Simulation summary

Formula, Space group, System, Method, Remark, Highest phonon wavenumber at q = 0 (without LO–TO splitting) [cm-1]
AlRuLa2O6, C2/m, -, MACE-MPA-0 (machine-learned potential), without LO-TO splitting, 615
AlGaIn2O6, P-6m2, +2.25% uniaxial strain along [0001], DFT-PBEsol, without LO-TO splitting, 679
TiHfO4, P-421m, -, DFT-PBEsol, without LO-TO splitting, 801
ZnHg3Se4, P3m1, -, PET-OMAD-S (machine-learned potential), without LO-TO splitting, 212
Al2Mg, P-3m1, on the lattice of CdAl2, DFT (r2SCAN), without LO-TO splitting, 265
MoWSe4, -, isolated sheet, PET-OMat-S (machine-learned potential), without LO-TO splitting, 332
PbSnS2, R-3m, -, DFT-PBE, without LO-TO splitting, 222
α′-InAg3, -, "+3% uniaxial strain along [001], other dimensions held", DFT-PBE, without LO-TO splitting, 130
AlGaCu2O4, P-3m1, -, SevenNet-0+D3(BJ) (machine-learned potential), without LO-TO splitting, 772
TiMg2SiO6, Cm, -, SevenNet-l3i5 (machine-learned potential), without LO-TO splitting, 953
Rh2S3, R-3c, -, DFT (r2SCAN), without LO-TO splitting, 419
half-Heusler HfPdSn, F-43m, -, DFT-PBE, without LO-TO splitting, 182